First-principles data

crystal & space group & case & functional & remark & result \\
\hline
ordered Hf$_{1.5}$Zr$_{0.5}$N & P$\bar{3}$m1, no. 164 & O$_{\mathrm{N}}$ defect (next to 6 Hf), 1-in-12 replacement & r²SCAN & - & lattice constant a 6.479 Å; lattice constant c 5.185 Å; mean distance from the doped site to its 6 nearest neighbours 2.297 Å; change in volume per atom -0.081 % \\
ruthenium telluride Ru$_3$Te$_8$ & R$\bar{3}$, no. 148 & neutral V$_{\mathrm{Ru}}$ defect, 33-atom simulation cell & HSE06 & - & calculated gap between filled and empty levels 0.000 eV \\
cesium palladium telluride Cs$_2$PdTe$_2$ & Immm, no. 71 & (100) surface plane, 8.1-Å-thick slab & r²SCAN+rVV10 & - & electron affinity 2.3 eV \\
PbSnTe2 & R-3m & (11-20) surface, 11.2 Å film & SCAN & - & ionization energy 4.5 eV \\
AuSb & Pnma & - & PBEsol & - & lattice constant a 8.180 Å; lattice constant b 3.815 Å; lattice constant c 5.596 Å; density 12.12 g/cm³; mean distance to the nearest neighbour 2.824 Å; shortest distance between two atoms 2.824 Å \\
ordered WS$_{0.25}$Te$_{1.75}$ & P3m1, no. 156 & As$_{\mathrm{Te}}$ defect (site 1 of 7), 1-in-28 replacement & CAM-B3LYP & doubtful & net spin moment of the cell 0.500 μB; largest spin moment on one atom 0.101 μB \\
Al$_5$As$_3$Se$_3$ & Pmm2, no. 25 & - & PBEsol & - & formation energy -0.6 eV/atom \\
Mg4Zr3TiO12 & P-1 & - & HSE06 & - & hole mass (harmonic mean over directions) 0.886 m_e \\
magnesium silver titanium sulfide MgAg$_2$TiS$_4$ & I$\bar{4}$, no. 82 & (100) surface plane, 8.5-Å-thick slab & r²SCAN+D3(BJ)-ATM & doubtful: it includes the strain energy of another functional's geometry & surface energy 0.7 J/m2 \\
As$_3$BGaIn & Imm2, no. 44 & Al$_{\mathrm{In}}$ defect, 1-in-5 replacement & r²SCAN & - & calculated widest gap near the Fermi level 0.482 eV; calculated gap between filled and empty levels 0.482 eV \\
francium indium oxide FrInO$_2$ & I$\bar{4}$2d, no. 122 & (110) surface plane, 6.7-Å-thick slab & PBEsol & - & ionization energy 4.5 eV \\
Hf-Ta-Fe compound HfTaFe$_4$ & F$\bar{4}$3m, no. 216 & neutral V$_{\mathrm{Ta}}$ defect, 24-atom simulation cell & optB86b-vdW & doubtful & net spin moment of the cell 24.86 μB \\
Rh-Co-Ni compound Rh$_2$Co$_3$Ni & P3m1, no. 156 & - & SevenNet-0 (machine-learned potential) & - & bulk modulus 249 GPa \\
beta-HgS & F$\bar{4}$3m, no. 216 & Ir$_{\mathrm{Hg}}$ defect, 1-in-16 replacement & r²SCAN & - & lattice constant a 5.899 Å; mean distance from the doped site to its 4 nearest neighbours 2.292 Å; change in volume per atom -1.473 % \\
Rb-In compound RbIn$_4$ & I4/mmm, no. 139 & neutral In$_{\mathrm{Rb}}$ defect, 25-atom simulation cell & r²SCAN+SOC & - & density of states within about 0.4 eV of the Fermi level 0.349 states/eV per atom \\
BaCuO$_7$Si$_2$Sr & P2$_1$, no. 4 & - & r²SCAN+D4 & doubtful & hole mass (harmonic mean over directions) 2.306 m_e \\
Ti-Pt compound Ti$_2$Pt$_3$ & Cmcm, no. 63 & (001) surface plane, 4.6-Å-thick slab & PBEsol & - & calculated band gap 0.0 eV \\
strontium yttrium sulfide Sr$_2$YS$_3$ & P$\bar{3}$m1, no. 164 & - & r²SCAN+D3(BJ) & - & density of states within about 0.2 eV of the Fermi level 0.244 states/eV per atom \\
Ba-Pt-Al compound BaPt$_2$Al$_2$ & I4/mmm, no. 139 & - & r²SCAN & - & density of states within about 0.4 eV of the Fermi level 0.442 states/eV per atom \\
Ti3PdPt2Ge2Si & Amm2 & - & PET-OMat-S (machine-learned potential) & - & shear modulus (Hill average) 61.81 GPa; Young's modulus (Hill average) 164.7 GPa; highest zone-centre vibration of the computed cell 350.0 cm⁻¹; energy of mixing from Ti3Pd3Ge2Si and Ti3Pt3Ge2Si in the P-62m structure -4.176 meV/atom; Poisson's ratio (Hill average) 0.332; longitudinal speed of sound in a polycrystal 5.052 km/s \\
mercury gallium selenide HgGa$_2$Se$_2$ & C2/m, no. 12 & - & LDA & - & volume 25 Å³/atom \\
Al$_3$CuNiPdZr$_3$ & P$\bar{6}$, no. 174 & - & PBEsol & - & density of states within about 0.4 eV of the Fermi level 0.636 states/eV per atom \\
Fe-Pd-Ni compound Fe$_3$Pd$_4$Ni & C2/m, no. 12 & Al$_{\mathrm{Fe}}$ defect (next to 4 Fe and 8 Pd), 1-in-12 replacement & r²SCAN & - & lattice constant a 5.437 Å; lattice constant b 5.439 Å; lattice constant c 7.810 Å; mean distance from the doped site to its 12 nearest neighbours 2.702 Å; change in volume per atom 0.256 % \\
Cs2NaTiBr6 & Fm-3m & (110) surface, 7.7 Å film & HSE06 & doubtful & ionization energy 6.1 eV \\
HfSeTe & Pm, no. 6 & - & rVV10 & - & density of states within about 0.4 eV of the Fermi level 0.197 states/eV per atom \\
Li-Ac-Bi compound Li$_3$AcBi$_2$ & P$\bar{3}$m1, no. 164 & - & optPBE-vdW & doubtful: the gap is so narrow that the bands may be inverted & mean electron effective mass 0.25 m_e \\
Ru-Ni-Pt-Pd compound RuNi$_2$Pt$_2$Pd & I$\bar{4}$m2, no. 119 & - & r²SCAN & doubtful & bulk modulus 230 GPa \\
Y-Ir-Rh compound Y$_2$IrRh & P4/mmm, no. 123 & neutral Y$_{\mathrm{Ir}}$ defect, 32-atom simulation cell & PBEsol & - & density of states within about 0.4 eV of the Fermi level 0.515 states/eV per atom \\
As$_2$B$_2$GaSb(100) slab & Imm2, no. 44 & 7.1-Å-thick slab & HSE06 & - & calculated smallest direct gap 0.788 eV \\
Ta3Si5C8 & P3m1 & - & HSE06 & - & formation energy 0.0 eV/atom \\
palladium telluride Pd$_8$Te & - & thin (110)-oriented layer, thickness ≈ 12 Å, Ni substituted for the outermost Pd & HSE06 & - & calculated band gap 0.0 eV \\
beryllium telluride BeTe & F$\bar{4}$3m, no. 216 & Co$_{\mathrm{Be}}$ defect, 1-in-16 replacement & HSE06 & doubtful: it includes the strain energy of another functional's geometry & substitution energy 0.2 eV \\